HfWSi2C4 (space group P3m1, trigonal), P3m1-type order, 10% pairs of dissimilar atoms by DFT-PBEsol -> volume per atom 12.2 A^3/atom
BaLaCoRuO6 (space group I-4, tetragonal) by DFT-HSE06 (remark: doubtful: it includes the strain energy of another functional's geometry) -> formation enthalpy -2.24 eV/atom
FeCoPI, 2D sheet by DFT-PBEsol (remark: doubtful) -> average DOS within approximately ±0.2 eV of the Fermi level 0.611 states/eV per atom
Mg2Cu (space group Fm-3m, cubic) by DFT (LDA) -> average DOS within approximately ±0.2 eV of the Fermi level 0.442 states/eV per atom, average electron speed at the Fermi level 9.997 10⁵ m/s, energy difference ΔE with respect to the P-3m1 phase 15.65 meV atom⁻¹